crystal	system	method	remark	result
bare W(110)	Si atom (in C3H9Si; bonded to 3 C, and to 3 W of the surface) of reacted SiMe3Cl (split into C3H9Si (on W) and Cl (on W)), coverage 0.88 per nm²	RPBE ΔSCF on r²SCAN+rVV10 geometries	its lab check passed, but had no case like this; other products may be lower	Si 2p3/2 XPS peak position on a Fermi-referenced binding-energy scale calibrated with one measured line 99.91 eV
Si(100)-(2×1), with one F on each dimer atom	surface Si atom (bonded to F and 2 Si, and to Cl of the adsorbate; 1.5 Å below the adsorbate-free surface's top heavy atom; one of 2 alike) beside reacted Cl2 (split into 2 × Cl (on Si)), coverage 0.85 per nm²	PBEsol ΔSCF on r²SCAN+rVV10 geometries	other products may be lower	Si 2p3/2 XPS binding energy referred to the vacuum level of the surface before adsorption and calibrated to a single measured peak 107.42 eV; XPS chemical shift of Si 2p3/2 from the substrate component 1.79 eV
bare NiSi(010), in the setting Pnma, whose b is the shortest axis	surface Si atom (bonded to 4 Ni and Si, and to Zn of the adsorbate; 0.1 Å above the adsorbate-free surface's top heavy atom; one of 2 alike) beside intact adsorbed ZnMe2, coverage 0.89 per nm²	PBEsol ΔSCF on r²SCAN+rVV10 geometries	its lab check passed, but had no case like this; the thin slab distorts; the surface is metastable, as it has a lower form; at best metastable, as a reacted form is lower	Si 2p3/2 XPS peak position on a Fermi-referenced binding-energy scale calibrated with one measured line 99.23 eV; XPS chemical shift of Si 2p3/2 from the substrate component -0.53 eV
amorphous Al2O3 bearing 7.2 OH groups per square nanometer	Si atom (bonded to C and 3 Cl, and to O of the surface) of intact adsorbed SiMeCl3, surface coverage 0.90 nm⁻²	r²SCAN ΔSCF on r²SCAN+rVV10 geometries	its lab check passed, but had no case like this; one small patch, and a learned potential made the glass; the surface is metastable, as it has a lower form; at best metastable, as a reacted form is lower; a bond of the surface opens	Si 2p3/2 XPS binding energy referred to the vacuum level of the surface before adsorption and calibrated to a single measured peak 107.81 eV
gaseous diethoxy(methyl)silane (SiHMe(OEt)2)	Si atom (bonded to H, 2 O and C), molecule in vacuo	RPBE ΔSCF on r²SCAN+rVV10 geometries	-	Si 2p3/2 binding energy (referenced to the vacuum level, calibrated to one measured line) 106.84 eV; ΔBE(Si 2p3/2) vs. gas-phase SiH4 (reference Si bonded to 4 H) -0.26 eV
dried amorphous SiO2, with strained, exposed Si and 1.4 free OH per nm²	surface Si atom (bonded to H and 3 O; 1.4 Å below the adsorbate-free surface's top heavy atom) beside reacted SiH2I2 (split into HI2Si (on O) and H (on Si)), coverage 0.69 per nm²	HSE06 ΔSCF on r²SCAN+rVV10 geometries	its lab check passed, but had no case like this; one small patch, and a learned potential made the glass; the surface is metastable, as it has a lower form; other products may be lower	Si 2p3/2 XPS binding energy referred to the vacuum level of the surface before adsorption and calibrated to a single measured peak 108.52 eV; XPS chemical shift of Si 2p3/2 from the substrate component -0.34 eV
clean C54-TiSi2(001)	surface Si atom (bonded to 2 Si and 3 Ti, and to 2 Si of the adsorbate; 0.1 Å below the adsorbate-free surface's top heavy atom) beside reacted Si2Cl6 (split into Cl2Si2 (on Si and Ti), 3 × Cl (on Ti) and Cl (on Si and Ti)), surface coverage 0.64 nm⁻²	RPBE ΔSCF on r²SCAN+rVV10 geometries	its lab check passed, but had no case like this; the thin slab distorts; the surface is metastable, as it has a lower form; other products may be lower	Si 2p3/2 XPS peak position on a Fermi-referenced binding-energy scale calibrated with one measured line 99.44 eV; XPS chemical shift of Si 2p3/2 from the substrate component 0.36 eV
bare CoSi2(111) slab whose topmost trilayer is Si–Co–Si	surface Si atom (bonded to H, 3 Co and 2 Si, and to Ge of the adsorbate; 0.1 Å below the adsorbate-free surface's top heavy atom) beside reacted GeH4 (split into GeH2 (on Co and Si) and 2 × H (on Si)), surface coverage 0.91 nm⁻²	RPBE ΔSCF on r²SCAN+rVV10 geometries	its lab check passed, but had no case like this; other products may be lower	Si 2p3/2 XPS peak position on a Fermi-referenced binding-energy scale calibrated with one measured line 99.50 eV; XPS chemical shift of Si 2p3/2 from the substrate component 0.00 eV
hydroxylated m-HfO2(-111) with terminal and bridging OH coverages of 2.3 and 2.3 nm⁻²	Si atom (in C3H7Cl2Si; bonded to C and 2 Cl, and to 2 O of the surface) of the adsorbed product of the step O-H* + Si(nPr)Cl3 → O-Si(nPr)Cl2* + HCl, surface coverage 0.76 nm⁻²	r²SCAN ΔSCF on r²SCAN+rVV10 geometries	its lab check passed, but had no case like this; the product may have lower forms	Si 2p3/2 XPS binding energy referred to the vacuum level of the surface before adsorption and calibrated to a single measured peak 106.88 eV
bare (10-10) face of beta-Si3N4	surface Si atom (bonded to 3 N; 0.1 Å below the surface's top heavy atom; one of 3 alike)	HSE06 ΔSCF on r²SCAN+rVV10 geometries	its lab check passed, but had no case like this	Si 2p3/2 binding energy (referenced to the vacuum level, calibrated to one measured line) 108.44 eV; XPS chemical shift of Si 2p3/2 from the substrate component 1.01 eV
bare amorphous InGaZnO4	Si atom (bonded to 2 H and 2 I, and to O of the surface) of intact adsorbed SiH2I2, coverage 0.86 per nm²	r²SCAN ΔSCF on r²SCAN+rVV10 geometries	its lab check passed, but had no case like this; one small patch, and a learned potential made the glass; at best metastable, as a reacted form is lower	Si 2p3/2 XPS binding energy referred to the vacuum level of the surface before adsorption and calibrated to a single measured peak 108.11 eV
bare TiN(100)	Si atom (bonded to H and 3 C) of intact adsorbed SiHMe3, coverage 0.86 per nm²	RPBE ΔSCF on r²SCAN+rVV10 geometries	its lab check passed, but had no case like this; the hole is probably overscreened in this small cell	Si 2p3/2 XPS peak position on a Fermi-referenced binding-energy scale calibrated with one measured line 101.98 eV